Ho3OsO7 [C2221] was studied in Boltzmann equation in the hybrid HSE06 (remark: without scattering by spins), where its ratio of the largest to the smallest principal lattice thermal conductivity at 300 K calculated with the HSE06 hybrid functional equals 1.6, its κ_L along the lowest-κ_L direction (HSE06, 300 K) equals 1.99 W/(m·K) and its average lattice thermal conductivity at 300 K from the Boltzmann transport equation (HSE06) equals 2.38 W/(m·K).